Computed values

r2SCAN+U gives Zn2CoTeO6 [C2/c] (at 300 K) a phonon thermal conductivity in the a direction inside one 100 nm grain of 3.5 W/m-K, a b-axis lattice thermal conductivity of a single 100 nm grain of 5.5 W/m-K and an intragrain lattice thermal conductivity along c for a grain size of 100 nm of 6.9 W/m-K.
r2SCAN+rVV10 gives Ca3P2 [#12] a specific heat at constant volume at 298 K of 0.632 kJ/(kg K).